Calculated properties

At the HSE06 on r²SCAN geometries level, a Zn atom (bonded to 4 O; 3.07 Å from the defect) at an O vacancy (charge 0; the missing O was bonded to 1 In, 1 Ga and 1 Zn; nearest metals In at 1.6 Å, Ga at 1.6 Å, Zn at 2.7 Å, Zn at 3.1 Å and Ga at 3.4 Å) in a-InGaZnO4 (remark: such values missed their lab check; a learned potential made the glass) shows a zinc-67 quadrupolar coupling C_Q of -26.8 MHz.